Computed values

Si: silicon with 1 Cu and 2 H added, and 1 Si removed, in charge state −1, structure 2b6152 by r²SCAN => energy from the start -2.12 eV